Simulation summary

At the DFT-r2SCAN level, a Ni atom occupying a Bi lattice site in tetragonal scheelite BiVO₄ in I4₁/a, no. 88 (1 of 4 replaced) (remark: doubtful: the moment doesn't fit the electron count, so bands are partly filled on this k-mesh) shows a total spin magnetic moment of the cell of 2.593 μ_B and a largest on-site spin moment of 1.687 μ_B.

According to DFT-PBEsol, a Na atom occupying a Gd lattice site in fergusonite GdTaO₄ in C2/c, no. 15 (1 of 4 replaced) has a total spin magnetic moment of the cell of 19 μ_B and a largest on-site spin moment of 6.860 μ_B.